Calculated properties

Al/CdSe(0001) contact
functional: DFT-r2SCAN
interface energy E$_{int}$: 0.312 J/m²

Pd2Si on Ga2AsSb(001)
functional: DFT-r2SCAN
interface energy E$_{int}$: 0.726 J/m²